DFT results

DFT (PBEsol) gives InAgB₂C₂ (space group P3̄m1) (at 3 GPa) a unit-cell edge length a of 2.802 Å, a lattice parameter c of 9.455 Å, a crystal density of 6.931 g/cm³ and an average nearest-neighbor distance ⟨dNN⟩ of 1.988 Å.
DFT (PBE) predicts that WVO₅ (space group I4mm) (at 9 GPa) has a unit-cell edge length a of 5.082 Å, a lattice parameter c of 8.531 Å, a crystal density of 4.744 g/cm³, an average nearest-neighbor distance ⟨dNN⟩ of 1.789 Å and a mean distance d_avg of the 5 nearest atoms from the V site of 1.797 Å.
DFT (PBEsol) predicts that Al₃In₂Sc₃N₈ (space group C2/m) has a unit-cell edge length a of 9.772 Å, a b lattice parameter of 4.433 Å, a lattice parameter c of 8.712 Å, a crystal density of 5.473 g/cm³, an average nearest-neighbor distance ⟨dNN⟩ of 2.106 Å and a β (conventional cell) of 116.3 deg.
DFT (PBE) predicts that NbHf₃N₄ (space group R3̄m) has a unit-cell edge length a of 3.191 Å, a lattice parameter c of 31.14 Å, a crystal density of 12.41 g/cm³, an average nearest-neighbor distance ⟨dNN⟩ of 2.243 Å, a distance from nitrogen to the closest atom in its first coordination shell of 2.220 Å and a largest N–ligand distance in the first coordination shell of 2.271 Å.